{"compound": "the reaction RuCp2(g) + 8/3 HCHO(g) → Ru(s) + 5 C2H2(g) + 8/3 CO(g) + 8/3 H2(g)", "method": "r²SCAN+rVV10//rev-vdW-DF2", "remark": "this method missed its lab check, putting depositions too far uphill", "ΔEel for the reaction [eV]": 12.44, "ΔrG at 200 °C, pi = 1 bar for every gas [eV]": 6.57, "ΔrG at 300 °C, pi = 1 bar for every gas [eV]": 5.53, "ΔrG at 400 °C, pi = 1 bar for every gas [eV]": 4.48}